Calculated properties

formula & symmetry & method & result \\
\hline
Fe$_2$Sc & Fd$\bar{3}$m & DFT (r2SCAN) & formation enthalpy -0.16 eV atom⁻¹ \\
K2Ag2PaSe4 & C2/m & hybrid DFT (HSE06) & calculated direct band gap 1.96 eV \\
SnGa$_2$MgO$_6$ & R3 & DFT (r2SCAN) & formation enthalpy -2.18 eV atom⁻¹ \\
YZr4Ru5 & P4/mmm & DFT (r2SCAN) & incompressibility 171 GPa \\